When the gas-phase abstraction Ti(CH3)2Cp2 + CH3 → Ti(CH2)(CH3)Cp2 + CH4 is calculated with transition-state theory with Eckart tunneling on ωB97M-V//ωB97X-D3(BJ) (remark: not checked against measurements), the log10 of the high-pressure-limit rate constant (cm³ molecule⁻¹ s⁻¹) at 100 °C is -18.5, the log10 of the high-pressure-limit rate constant (cm³ molecule⁻¹ s⁻¹) at 200 °C is -17.5, the log10 of the high-pressure-limit rate constant (cm³ molecule⁻¹ s⁻¹) at 300 °C is -16.7 and the log10 of the high-pressure-limit rate constant (cm³ molecule⁻¹ s⁻¹) at 400 °C is -16.2. When the gas-phase Cp protonolysis RuEtCp(CO)2 + CH₃SH → Ru(C₂H₅)(CH₃S)(CO)₂ + CpH is calculated with transition-state theory with Eckart tunneling on r2SCAN-D4//ωB97X-D3(BJ) (remark: the same calculation in ωB97M-V missed its lab check on rates; part of the path wasn't followed, so the barrier may be higher), the log10 of the high-pressure-limit rate constant (cm³ molecule⁻¹ s⁻¹) at 100 °C is -27.2, the log10 of the high-pressure-limit rate constant (cm³ molecule⁻¹ s⁻¹) at 200 °C is -24.7, the log10 of the high-pressure-limit rate constant (cm³ molecule⁻¹ s⁻¹) at 300 °C is -23.0 and the log10 of the high-pressure-limit rate constant (cm³ molecule⁻¹ s⁻¹) at 400 °C is -21.7. We ran transition-state theory with Eckart tunneling on CCSD(T)//ωB97X-D3(BJ) on the gas-phase protolysis ZrCl3I + HI → ZrCl2I2 + HCl (remark: the same calculation in ωB97M-V missed its lab check on rates; its basis overbinds saddles with such heavy atoms, so the barrier is probably too low) and found that its log10 of the high-pressure-limit rate constant (cm³ molecule⁻¹ s⁻¹) at 100 °C is -18.1, its log10 of the high-pressure-limit rate constant (cm³ molecule⁻¹ s⁻¹) at 200 °C is -17.0, its log10 of the high-pressure-limit rate constant (cm³ molecule⁻¹ s⁻¹) at 300 °C is -16.2 and its log10 of the high-pressure-limit rate constant (cm³ molecule⁻¹ s⁻¹) at 400 °C is -15.7. We ran transition-state theory with Eckart tunneling on ωB97M-V//ωB97X-D3(BJ) on the gas-phase abstraction Rh(Me-amd)(CO)2 + CH3 → Rh(CH3NC(CH3)NCH2)(CO)2 + CH4 (Me-amd: N,N'-dimethylacetamidinate) (remark: not checked against measurements) and found that its log10 of the high-pressure-limit rate constant (cm³ molecule⁻¹ s⁻¹) at 100 °C is -17.3, its log10 of the high-pressure-limit rate constant (cm³ molecule⁻¹ s⁻¹) at 200 °C is -16.6, its log10 of the high-pressure-limit rate constant (cm³ molecule⁻¹ s⁻¹) at 300 °C is -16.0 and its log10 of the high-pressure-limit rate constant (cm³ molecule⁻¹ s⁻¹) at 400 °C is -15.5. When the gas-phase silylation reaction HfI₄ + SiHCl₃ → Hf(SiCl₃)I₃ + HI is calculated with transition-state theory with Eckart tunneling on r2SCAN-D4//ωB97X-D3(BJ) (remark: not checked against measurements), the log10 of the high-pressure-limit rate constant (cm³ molecule⁻¹ s⁻¹) at 100 °C is -40.1, the log10 of the high-pressure-limit rate constant (cm³ molecule⁻¹ s⁻¹) at 200 °C is -34.7, the log10 of the high-pressure-limit rate constant (cm³ molecule⁻¹ s⁻¹) at 300 °C is -31.2 and the log10 of the high-pressure-limit rate constant (cm³ molecule⁻¹ s⁻¹) at 400 °C is -28.7. We ran transition-state theory with Eckart tunneling on PBE0-D3(BJ)//ωB97X-D3(BJ) on the oxidative addition step Ir(acac)(CO)₂ (g) + H₂S (g) → IrH(acac)(SH)(CO)₂ (g) (acac: acetylacetonate) (remark: the same calculation in ωB97M-V missed its lab check on rates; may be far slower at low pressure) and found that its log10 of the high-pressure-limit rate constant (cm³ molecule⁻¹ s⁻¹) at 100 °C is -23.8, its log10 of the high-pressure-limit rate constant (cm³ molecule⁻¹ s⁻¹) at 200 °C is -21.6, its log10 of the high-pressure-limit rate constant (cm³ molecule⁻¹ s⁻¹) at 300 °C is -20.1 and its log10 of the high-pressure-limit rate constant (cm³ molecule⁻¹ s⁻¹) at 400 °C is -19.0. When the gas-phase ligand exchange AlH(CH3CH(CH3)O)(CH3) + SiH4 → AlH2(CH3CH(CH3)O) + SiH3CH3 is calculated with transition-state theory with Eckart tunneling on ωB97M-V//ωB97X-D3(BJ) (remark: not checked against measurements), the log10 of the high-pressure-limit rate constant (cm³ molecule⁻¹ s⁻¹) at 100 °C is -30.2, the log10 of the high-pressure-limit rate constant (cm³ molecule⁻¹ s⁻¹) at 200 °C is -26.8, the log10 of the high-pressure-limit rate constant (cm³ molecule⁻¹ s⁻¹) at 300 °C is -24.6 and the log10 of the high-pressure-limit rate constant (cm³ molecule⁻¹ s⁻¹) at 400 °C is -23.0. When the gas-phase ligand exchange SiH₂Cl₂ + Si(CH₃)₃(N(CH₃)₂) → SiHCl₂N(CH₃)₂ + SiH(CH₃)₃ is calculated with transition-state theory with Eckart tunneling on PW6B95-D3(BJ)//ωB97X-D3(BJ) (remark: not checked against measurements; part of the path wasn't followed, so the barrier may be higher), the log10 of the high-pressure-limit rate constant (cm³ molecule⁻¹ s⁻¹) at 100 °C is -28.9, the log10 of the high-pressure-limit rate constant (cm³ molecule⁻¹ s⁻¹) at 200 °C is -26.3, the log10 of the high-pressure-limit rate constant (cm³ molecule⁻¹ s⁻¹) at 300 °C is -24.6 and the log10 of the high-pressure-limit rate constant (cm³ molecule⁻¹ s⁻¹) at 400 °C is -23.3.